Computed values

half-Heusler LaPtBi (space group F-43m) by DFT-r2SCAN -> bulk modulus 85 GPa
triclinic Mn3FeAl11 (space group P1) by DFT-r2SCAN -> bulk modulus 109 GPa
Li2NiMo3N6 (space group P63/mcm) by DFT-r2SCAN -> bulk modulus 198 GPa
Hf2SeBr2 (space group P63/mmc) by r²SCAN+D4 -> bulk modulus 43 GPa